yttrium disulfide (YS₂) in No. 12; WC; volume per atom 22.1 Å³/atom
Co₅Pd₂Ni₅ in No. 12, -2% biaxial strain in the (010) plane; r2SCAN; lattice constant a 10.31 Å; length of lattice vector b 3.717 Å; unit-cell parameter c 7.844 Å; crystallographic density Dx 9.858 g/cc; mean nearest-neighbor separation 2.399 Å; min. Ni–1NN distance 2.355 Å